SnMgO2 (#99) was studied in PBE+D3(BJ), where its formation energy equals -1.8 eV per atom.
Within SCAN, NbMo (#65) (+3% biaxial strain in the (100) plane) is found to have a theoretical band gap of 0.0 eV.
AlMo (#65) was studied in MACE-MPA-0 (machine-learned potential), where its lowest optical phonon at the zone centre (negative if imaginary) equals 93.00 cm⁻¹.
Within PBE, a sheet of WMoS4 is found to have an ionization potential of 5.8 eV.
B2 YZn was studied in PBE, where its density of states within about 0.2 eV of the Fermi level equals 1.123 states/eV per atom and its mean Fermi velocity equals 3.071 10⁵ m/s.
Within PBEsol, rutile SnO2 (#136) (+2% biaxial strain in the (110) plane) is found to have a lowest optical phonon at the zone centre (negative if imaginary) of 122.7 cm⁻¹.
Si4GeC3 (#215) was studied in PET-OMat-S (machine-learned potential), where its formation energy equals 0.2 eV per atom.
InB3N4 (#44) was studied in PET-OMat-S+D3(BJ) (machine-learned potential) (remark: without LO-TO splitting), where its highest zone-center phonon frequency equals 1612 cm⁻¹.
SnZnSeTe (#160) was studied in LDA, where its density of states within about 0.2 eV of the Fermi level equals 0.096 states/eV per atom.
Within LDA, TiMoS3Se (#156) (on the lattice of WMoS3Se) is found to have a density of states within about 0.2 eV of the Fermi level of 0.250 states/eV per atom.
C15 ScAl2 was studied in LDA, where its volume equals 17 Å³ per atom.
corundum-type Ti2O3 (#167) (+2% biaxial strain in the (0001) plane) was studied in WC (remark: doubtful), where its density of states within about 0.2 eV of the Fermi level equals 0.347 states/eV per atom.